First-principles data

a near-interface V_O–S defect in the o-Hf0.5Zr0.5O2(100)/a-SiO2 stack (d = 0.3 Å from interface 1, in the o-Hf0.5Zr0.5O2 region) was studied in HISS (remark: one site in one model; the passivant doesn't stay bonded at the defect; includes a wider rearrangement of the stack; its depth differs with its charge; not checked against measurements), where its binding energy (positive if bound) relative to a free S atom (Fermi level at the VBM of orthorhombic Hf0.5Zr0.5O2) equals 10.91 eV.
an O-vacancy–S complex near the SiO2/Si0.5Ge0.5(001) interface (Si0.5Ge0.5 strained to Si) (at a depth of 0.3 Å in the Si0.5Ge0.5 from interface 1) was studied in HISS (remark: one site in one model; not checked against measurements), where its energy released on binding a free S atom, with the defect in charge state 0 both before and after equals 4.89 eV, its sulfur binding energy referenced to the free atom (Fermi energy at the Si0.5Ge0.5 valence-band maximum, positive if favourable) equals 4.89 eV, its S binding energy Eb (free-atom reference, positive if bound, EF at Si0.5Ge0.5 midgap) equals 4.89 eV and its Eb vs. free S atom (EF = Ec of Si0.5Ge0.5, > 0 if bound) equals 4.89 eV.
Within r²SCAN, (V_O + S) near the interface of amorphous SiO2 with overlying monoclinic HfO2(001) (0.2 Å from interface 1 in m-HfO2) (remark: one site in one model; not checked against measurements) is found to have an energy released on binding a free S atom, with the defect in charge state 0 both before and after of 5.18 eV and a binding energy (positive if bound) relative to a free S atom (Fermi level at the CBM of monoclinic HfO2) of 5.07 eV.